| crystal | symmetry | system | method | remark | result | expt. |
|---|---|---|---|---|---|---|
| molybdenum(IV) telluride | - | nanosheet, -1% in-plane uniaxial strain perpendicular to the shortest lattice vector | PBEsol | doubtful | density of states within about 0.2 eV of the Fermi level 0.177 states/eV per atom | - |
| AlTaC2 | P3m1 | - | PBEsol | - | density of states within about 0.2 eV of the Fermi level 0.129 states/eV per atom | - |
| tetragonal ordered Ta0.5Nb0.5Co3 | P4/mmm | applied [110]–[001] shear of +0.75% | PBE | doubtful: the differences between the cells may be largely numerical noise or rounding | density of states within about 0.2 eV of the Fermi level 1.022 states/eV per atom | - |
| trigonal Cu3 Ti2 V1 | P3m1 | 8 GPa | r2SCAN | - | density of states within about 0.2 eV of the Fermi level 0.853 states/eV per atom | - |
| tetragonal Al5 Ta3 | P4/mmm | - | PBE | - | density of states within about 0.2 eV of the Fermi level 0.445 states/eV per atom; shear modulus (Hill average) 66.33 GPa; Young's modulus (Hill average) 172.1 GPa; elastic constant C11 192.6 GPa; elastic constant C12 154.4 GPa; elastic constant C13 93.70 GPa | - |
| tetragonal Ag1 Cu1 Ru1 | I4mm | +1.5% biaxial strain in (110), no Poisson relaxation | r2SCAN | - | density of states within about 0.2 eV of the Fermi level 0.878 states/eV per atom; mean Fermi velocity 3.987 10⁵ m/s | - |
| rhombohedral As1 B1 In1 N1 | R3m | - | LDA | - | density of states within about 0.2 eV of the Fermi level 0.039 states/eV per atom | - |
| orthorhombic Al5 Ni1 Rh2 | Pmm2 | - | PBE | - | density of states within about 0.2 eV of the Fermi level 0.396 states/eV per atom | - |
| hexagonal Ni2In | P63/mmc | - | revTPSS | doubtful | density of states within about 0.2 eV of the Fermi level 0.666 states/eV per atom | - |
| TiMoGe2Si2 | C2 | +2.4% biaxial strain in the (100) plane | PBE | - | density of states within about 0.2 eV of the Fermi level 0.439 states/eV per atom | - |
| hexagonal ordered W0.4Mo0.6N | P-6m2 | - | WC | - | density of states within about 0.2 eV of the Fermi level 0.567 states/eV per atom | - |
| CuAl2-type Zr2Fe | - | +0.5% strain applied along the [100] axis | LDA | - | density of states within about 0.2 eV of the Fermi level 1.011 states/eV per atom | - |
| hexagonal tantalum monophosphide | P-6m2 | constrained to the MoP lattice | PBEsol | - | density of states within about 0.2 eV of the Fermi level 0.151 states/eV per atom; mean Fermi velocity 4.742 10⁵ m/s | - |
| trigonal platinum(IV) selenide | P-3m1 | constrained to the PtS2 lattice | PBE+D3(BJ) | - | density of states within about 0.2 eV of the Fermi level 0.286 states/eV per atom; mean Fermi velocity 5.417 10⁵ m/s | - |
| trigonal Se4 Sn1 V1 | P-3m1 | +0.75% equibiaxial strain in (0001) | PBE+D3(BJ) | - | density of states within about 0.2 eV of the Fermi level 0.468 states/eV per atom; spin polarisation near the Fermi level 71.72 %; largest spin moment on one atom 1.315 μB; energy relative to the unstrained cell 0.931 meV/atom; mean in-plane stress, positive in tension 0.817 GPa | - |
| hexagonal ordered Ta0.5Nb0.5C | P-6m2 | applied [11-20]–[1-100] shear of +3% | r2SCAN | - | density of states within about 0.2 eV of the Fermi level 0.765 states/eV per atom; mean Fermi velocity 3.541 10⁵ m/s | - |
| tetragonal Al2 Cu1 Rh1 | P4/mmm | - | PBE | - | density of states within about 0.2 eV of the Fermi level 0.308 states/eV per atom; mean Fermi velocity 6.995 10⁵ m/s | - |
| Cr3Re | P4/mmm | - | r2SCAN | - | density of states within about 0.2 eV of the Fermi level 0.991 states/eV per atom; mean Fermi velocity 3.783 10⁵ m/s | - |
| NiAl | P-6m2 | on the lattice of NiPt | PBEsol | - | density of states within about 0.2 eV of the Fermi level 0.506 states/eV per atom; mean Fermi velocity 4.811 10⁵ m/s; largest spin moment on one atom 0.000 μB | - |
| cubic Mo1 Re2 Ti1 | Fm-3m | - | PBEsol | - | density of states within about 0.2 eV of the Fermi level 0.394 states/eV per atom; mean Fermi velocity 4.200 10⁵ m/s | - |
| β′-MgAg | - | 6 GPa | PBEsol | - | density of states within about 0.2 eV of the Fermi level 0.261 states/eV per atom; mean Fermi velocity 13.44 10⁵ m/s; melting point 1438 K | MgAg (Pm-3m) at ambient pressure: melting point = 820 °C |
| tetragonal Hf1 S5 W1 | I4mm | 3 GPa | r2SCAN+rVV10 | - | density of states within about 0.2 eV of the Fermi level 0.434 states/eV per atom | - |
| tetragonal Nb1 O6 Pb2 Zr1 | P4mm | 7.5 GPa | revTPSS | - | density of states within about 0.2 eV of the Fermi level 0.391 states/eV per atom | - |
| InAlBi2 | R-3m | -1.5% uniaxial strain along [0001] | PBE | - | density of states within about 0.2 eV of the Fermi level 0.622 states/eV per atom; mean Fermi velocity 8.153 10⁵ m/s | - |
| Se2 Te2 Ti1 Zr1 | - | nanosheet | PBEsol | doubtful | density of states within about 0.2 eV of the Fermi level 0.293 states/eV per atom | - |
| TiTaNbN3 | Imm2 | +3.6% biaxial strain in the (010) plane, other dimensions held | PBE | - | density of states within about 0.2 eV of the Fermi level 0.354 states/eV per atom | - |
| rhombohedral C1 Ge1 Sn2 | R3m | -1% equibiaxial strain in (10-10) | LDA | - | density of states within about 0.2 eV of the Fermi level 0.162 states/eV per atom; mean Fermi velocity 4.227 10⁵ m/s; energy relative to the unstrained cell 1.905 meV/atom; mean in-plane stress, positive in tension -1.458 GPa | - |
| trigonal C1 Ge2 Si3 | P3m1 | - | LDA | doubtful | density of states within about 0.2 eV of the Fermi level 0.138 states/eV per atom | - |
| orthorhombic O6 Ru2 Sn1 Sr1 | Imm2 | - | PBEsol | - | density of states within about 0.2 eV of the Fermi level 0.644 states/eV per atom; spin polarisation near the Fermi level -31.96 %; largest spin moment on one atom 0.741 μB | - |
| iridium(IV) oxide | - | nanosheet, isotropic in-plane strain of +2% | PBEsol | - | density of states within about 0.2 eV of the Fermi level 0.896 states/eV per atom; mean in-plane stress, positive in tension 3.792 N/m | - |
| orthorhombic C3 Hf2 Ti1 | Immm | constrained to the Hf2ZrC3 lattice | PBEsol | - | density of states within about 0.2 eV of the Fermi level 0.152 states/eV per atom; Drude plasma energy (mean over directions) 3.440 eV; resistivity times mean free path, ρλ (mean over directions) 26.64 10⁻¹⁶ Ω m² | - |
| WPCl | P-6m2 | - | optB86b-vdW | - | density of states within about 0.2 eV of the Fermi level 0.640 states/eV per atom | - |